First-principles data

When an N vacancy with 2 F atoms added near the interface between Si2N2O and Si(001) (0.2 angstroms inside the silicon from interface 1) is calculated with TASK (remark: one site in one model; shallow levels aren't counted), the equilibrium charge state at E_F = E_VBM of Si is 1 e and the thermodynamically stable charge state for E_F at the Si CBM is -1 e.
When an O vacancy with 2 H atoms added near the interface between HfO2 and Si(001) (6.5 Å deep in a-HfO2 from interface 1 (top (001) surface of Si)) is calculated with TASK (remark: one site in one model; shallow levels aren't counted), the equilibrium charge state at E_F = E_VBM of Si is 2 e and the thermodynamically stable charge state for E_F at the Si CBM is 0.00 e.
When interstitial H near the interfaces of Hf0.5Zr0.5O2 on an interfacial SiO2 layer on Si(001) (3.1 Å into the amorphous Hf0.5Zr0.5O2 from interface 2, the first interface of SiO2 with Hf0.5Zr0.5O2, bonded to 1 O at charge +1, bonded to 2 Hf + 1 Zr at charge -1) is calculated with TASK (remark: one site in one model; shallow levels aren't counted), the equilibrium charge state at E_F = E_VBM of Si is 1 e and the thermodynamically stable charge state for E_F at the Si CBM is -1 e.
We ran HISS on P on Si's site with added H near the interface of Si3N4 on Si(001) (1.2 Å into the Si from interface 1) (remark: one site in one model; shallow levels aren't counted) and found that its equilibrium charge state at E_F = E_VBM of Si is 2 e and its thermodynamically stable charge state for E_F at the Si CBM is 0.00 e.